| Compound | Space group | Case | Method | Result |
|---|---|---|---|---|
| cubic Y$_{2}$PdGa(110) | Fm$\bar{3}$m | 9.9 Å thick layer | HSE06 | density of states within about 0.2 eV of the Fermi energy 0.329 states/eV per atom |
| FeSi-type cobalt monosilicide | - | beryllium replacing silicon ($\mathrm{Be_{Si}}$), x_Be = 25% | r2SCAN+SOC | net spin magnetization integrated over the cell 2.059 μ_B; largest atomic spin magnetic moment 0.633 μ_B; maximum absolute site-resolved orbital moment m$_{orb}$ 0.018 μ_B |